PBEsol, at the ground state's structure gives LaBO₃ in No. 15 a predicted Ce³⁺ 5d level position below the host CBM of 0.59 eV. r2SCAN gives the (112̄) face of In₂CuPt₂Zr₃Sb in No. 8 (remark: may be polar) a specific surface energy of 1.79 J/m2. PBEsol gives NbZr₂CTe in No. 63 a shear elastic modulus of 74 GPa and a Young modulus of 191 GPa. r2SCAN predicts that Nb₂Ba₂O₅N in No. 139 has a theoretical density of 6.66 g/cm3, an energy above the convex hull of competing phases of -3 meV per atom, a cohesive energy of 6.44 eV per atom and a DOS at EF of 0.19 per eV per atom. vdW-DF-cx predicts that rhombohedral GeSe has an enthalpy of formation of -0.25 eV per atom. As measured, GeSe (Pnma) has a formation enthalpy of -50.3 kJ/mol, or -0.261 eV/atom (298.15 K, fluorine combustion calorimetry). r2SCAN gives TiTl₂O₅ in No. 62 (remark: no self-trapped carrier was found) an EST (electron) of 0.00 eV. r2SCAN predicts that Sn₄CoMn in No. 97 has a net magnetic moment μ of 0.00 μ_B/atom. r2SCAN gives the (001) surface of TaNbAu in P4/nmm (remark: on (001), O next to Nb, H to Au) a H₂O dissociation barrier starting from the gas-phase molecule at the r2SCAN level of 0.76 eV, an energy barrier for H₂O dissociation from the molecularly adsorbed state (r²SCAN) of 1.04 eV and a H₂O dissociation TS energy (r2SCAN) of 0.76 eV. r2SCAN gives OsMg₂Si in No. 194 an average formation energy E_f for a vacancy set of 1.68 eV. r²SCAN+rVV10 predicts that SrLi₂S₂ in No. 164 has a net magnetic moment μ of 0.00 μ_B/atom. r²SCAN+rVV10 predicts that GaIn₃Zn₄As₄Te₄ in No. 1 has a volume per atom of 27.4 Å³ per atom. HSE06 predicts that BiIF₂ in No. 164 has a calculated minimum direct energy gap of 1.92 eV.